Simulation summary

Calculations on the (10-10) surface of TiCoGe [P63mc] (3.4 Å film) with r²SCAN yield a mean nearest-neighbour distance of 2.470 Å, an extent of the slab's atomic coordinates along the surface normal of 2.340 Å and a shortest interatomic distance d_min of 2.374 Å.
Calculations on monoclinic tin monocarbide [C2/m] with GGA-PBEsol yield an E_form of 0.7 eV/atom.
Calculations on the neutral Pt vacancy (next to 10 Pt and 2 Sb) in cubic Pt7Sb [Fm-3m] (supercell of 32 atoms, under platinum-rich conditions) with rev-vdW-DF2 (remark: doubtful: it includes the strain energy of another functional's geometry) yield a formation energy of 0.3 eV.
With r²SCAN, we obtain for Zn-site Cd in hexagonal Hf3PtCu2Zn3 [P-62m] (16.7% Cd-doped) a unit cell dimension a of 6.923 Å, a cell parameter along the c axis of 3.567 Å, an average of the 4 shortest interatomic distances from the doping site of 2.682 Å and a relative change in volume per atom of 1.891 %.
With DFT-LDA, we obtain for P substituting for N (3-fold site) in BaN3Cl [P21/m] (1 in 18) a calculated largest gap near EF of 2.751 eV and a calculated electronic gap between occupied and empty levels of 2.751 eV.
With HSE, we obtain for Nb-site Ru in orthorhombic barium metaniobate [Pbam] (sublattice concentration 1/8) a substitutional energy of 7.1 eV.
With HSE, we obtain for monoclinic Sc3Ta2NbC6 [C2/m] (remark: doubtful: it includes the strain energy of another functional's geometry) an E_form of -0.8 eV/atom.
With GGA-PBEsol, we obtain for orthorhombic CoNiSi [Pnma] an electronic density of states near the Fermi level (within about 0.4 eV) of 0.789 states/eV per atom.
Calculations on the (001) surface of AgCuF3 [Pnma] (5.5 Å film) with r²SCAN (remark: doubtful) yield an ionization potential (IP) of 6.4 eV.
With optB86b-vdW, we obtain for the neutral Cu vacancy in cubic CuPtSb [F-43m] (24 atoms per supercell) an electronic density of states near the Fermi level (within about 0.4 eV) of 0.503 states/eV per atom.
With GGA-PBEsol, we obtain for the trigonal RbCrSe2(11-20) surface [P-3m1] (film thickness 5.7 Å) a calculated bandgap energy of 0.0 eV.
Calculations on the (100) surface of ScAl2Si [I-4m2] (7.7 Å film) with HISS yield an electronic density of states near the Fermi level (within about 0.2 eV) of 0.380 states/eV per atom.
Calculations on Bi-site Y (next to 3 Cl and 3 Se) in trigonal Bi2SSeCl2 [P3m1] (sublattice concentration 1/8) with optB88-vdW (remark: doubtful: it includes the strain energy of another functional's geometry) yield a substitutional energy of -4.7 eV.
With HSE, we obtain for the monoclinic FeIr2Ni8(110) surface [C2/m] (film thickness 3.4 Å) a calculated bandgap energy of 0.0 eV.
With HSE, we obtain for the (110) surface of MgPtPdGe [F-43m] (6.6 Å film) (remark: doubtful) an electronic density of states near the Fermi level (within about 0.2 eV) of 0.314 states/eV per atom.
Calculations on monoclinic GdP5 [P21/m] with HSE yield a net magnetization of 1.2 μ_B/atom.
With BLYP, we obtain for the (100) surface of TaIr5 [Cmmm] (7.7 Å film) a work function of 4.2 eV.
Calculations on a thin (110)-oriented layer of Cs2LiFeCl6 (slab thickness of about 14 Å) with GGA-PBEsol (remark: not the ground state) yield an ionization potential (IP) of 6.2 eV.
With GGA-PBEsol, we obtain for cubic Ba3AsO [Pm-3m] a volume per atom of 29 Å^3/atom.
Calculations on neutral antisite Mn on the N sublattice in orthorhombic CrMn2InN [Cmmm] (30 atoms per supercell) with PBEsol+DMFT yield a largest local d moment surviving at long times in the paramagnet of 1.951 μB and a highest instantaneous on-site magnetic moment of the d electrons of 2.676 μB.
With vdW-DF2, we obtain for Zn-site Bi in triclinic KZnB3O6 [P-1] (sublattice concentration 1/4) a total magnetic moment per cell of 1 μB.
With HSE, we obtain for tetragonal Cr2Rh3Zn [P4/mmm] an electronic density of states near the Fermi level (within about 0.2 eV) of 0.467 states/eV per atom, a spin polarisation near the Fermi level of 45.74 % and a maximum local spin moment of 3.063 μB.
With r²SCAN, we obtain for the (10-11) surface of Ag5Al2 [R-3m] (12.5 Å film) a surface energy of 1.0 J/m^2.
Calculations on triclinic In2AlGaSe4 [P1] with DFT-LDA (remark: doubtful: it includes the strain energy of another functional's geometry) yield an energy of mixing ΔE_mix (reference states: InAlSe2 and InGaSe2, both in space group P-1) of 1.130 meV atom⁻¹.
With HSE12, we obtain for the (001) surface of Ta2NiGe [P21/m] (13.1 Å film) (remark: doubtful: it includes the strain energy of another functional's geometry) a surface energy of 2.6 J/m^2.
Calculations on orthorhombic zinc metavanadate [Amm2] with PBEsol+U yield an elastic-constant Debye temperature TD of 310.4 K.
With r2SCAN+D3(BJ)-ATM, we obtain for the (100) surface of BeZnGe2As4 [I-4] (8.3 Å film) a surface energy of 1.2 J/m^2.
Calculations on neutral antisite Zn on the Si sublattice in monoclinic Zn2SnSi2O8 [C2/m] (26-atom host supercell, chemical potentials taken from the elemental phases) with PET-OMat-S (machine-learned potential) yield a formation energy of 5.7 eV.
With PET-OMat-S (machine-learned potential), we obtain for the neutral Mo vacancy in tetragonal MoNiAu2 [P4mm] (32-atom host supercell, chemical potentials taken from the elemental phases) a formation energy of 1.5 eV.
Calculations on orthorhombic CrPtNi6 [Fmmm] with HISS yield an electronic density of states near the Fermi level (within about 0.4 eV) of 0.213 states/eV per atom, a spin polarisation near the Fermi level of 0.07 % and a maximum local spin moment of 3.202 μB.
Calculations on Ca3Zn2Si4 [C2/m] with HSE yield an electronic density of states near the Fermi level (within about 0.2 eV) of 0.207 states/eV per atom.
With r²SCAN, we obtain for neutral antisite Bi on the Cd sublattice (next to 6 S) in monoclinic CdBiS2Cl [C2/m] (30 atoms per supercell) a calculated largest gap near EF of 1.672 eV and a calculated electronic gap between occupied and empty levels of 0.000 eV.